Compound	Space group	Functional	Lowest zone-center optical phonon frequency (negative if imaginary) [cm⁻¹]
Al6NAs5	R3, no. 146	DFT (PBEsol)	73.39
SrSbO3	C2/m, no. 12	MACE-MPA-0 (machine-learned potential)	69.17
AgAuZnSiTe4	I-4, no. 82	AM05	28.53
ordered Ca2Zn0.5Cd0.5	P4/nmm, no. 129	PET-MAD-S 1.6 (machine-learned potential)	30.75